NiSnO3 [R3c] was studied in r2SCAN+U, where its magnetic moment equals 0.00 μ_B/atom.
hexagonal FeCo6Zn [#187] was studied in DFT (r2SCAN), where its magnetic moment equals 1.65 μ_B/atom.
Within DFT (r2SCAN), tetragonal Fe2NiB2 [#127] is found to have a magnetic moment of 0.99 μ_B/atom.
Within DFT (r2SCAN), hexagonal Sc3CoIn3Sn2 [#189] is found to have a magnetic moment of 0.00 μ_B/atom.
GdAl [Pbcm] was studied in DFT (r2SCAN), where its magnetic moment equals 3.83 μ_B/atom.
rhombohedral Sc2TaCo9 [#166] was studied in DFT (r2SCAN), where its magnetic moment equals 0.98 μ_B/atom.
Cs2UNp2Te6 [C2/m] was studied in r2SCAN+rVV10, where its magnetic moment equals 0.91 μ_B/atom.
Within r2SCAN+rVV10, orthorhombic KLiPuSe3 [#63] is found to have a magnetic moment of 0.00 μ_B/atom.
Within r2SCAN+U, orthorhombic SrNp2F11 [#72] is found to have a magnetic moment of 0.36 μ_B/atom.
tetragonal YbHfRh2 [#123] was studied in DFT (r2SCAN), where its magnetic moment equals 0.09 μ_B/atom.
Within DFT (r2SCAN), cubic TiMnRhSn [#216] is found to have a magnetic moment of 0.00 μ_B/atom.
Within r2SCAN+U, tetragonal CrGeWO6 [#102] is found to have a magnetic moment of 0.00 μ_B/atom.